DFT results

According to r2SCAN, AlB2-type NbB₂ (-1% biaxial strain in the (11-20) plane) has a D(E) averaged from about 0.2 eV below to about 0.2 eV above E_F of 0.324 states/eV per atom, a mean magnitude of the group velocity on the Fermi surface of 8.555 10⁵ m/s, a direction-averaged ω_p of 8.748 eV, an orientation-averaged ρλ product of 5.990 10⁻¹⁶ Ω m², an elastic strain energy of 3.823 meV atom⁻¹ and a mean biaxial stress (tension positive) of -6.728 GPa.